Simulation summary

Q: What does rev-vdW-DF2 on r²SCAN+rVV10 geometries give for a single Rh adatom on freestanding graphene with a divacancy passivated by 4 H atoms, one per edge atom (remark: not checked against measurements; a trap on the path costs more to leave; leaving the opening costs more)?
A: The barrier to pass through the sheet from where it lands is 0.31 eV.

Q: What does r²SCAN give for an O atom (bonded to 2 Al at 1.81 Å and 1 W at 2.12 Å; 2.1 Å into the amorphous Al2O3 from the electrode's outer plane) in a stack of amorphous Al2O3 between W(110) electrodes (remark: one small model of the interface; the stack has a lower, rebuilt form)?
A: The Bader charge of O (ground state) is -1.59 e and the gain of electrons on the atom with a core hole (in the bands within about 1 eV of the Fermi level) is -0.03.